DFT results

Sc2Cu2Zn3 intermetallic [#12], Ga_{Zn} (12-fold site), 1-in-12 replacement by PBEsol => density of states within about 0.4 eV of the Fermi energy 0.605 states/eV per atom
hafnium tin platinum selenide (Hf2Sn2PtSe10) [#8], sheet, 2-layer slab by r²SCAN+rVV10 => cleavage energy 0.32 J/m2
Ru2IrCuAl2 intermetallic [#123], (110)-oriented surface, slab thickness = 8.4 Å by LDA => density of states within about 0.2 eV of the Fermi energy 0.998 states/eV per atom
Ag2CdSiS4 [Pmn21], Tl substituting for Cd, 1 in 4 by optB86b-vdW => cell spin magnetic moment 0.924 Bohr magnetons, max. atomic spin moment ms 0.156 Bohr magnetons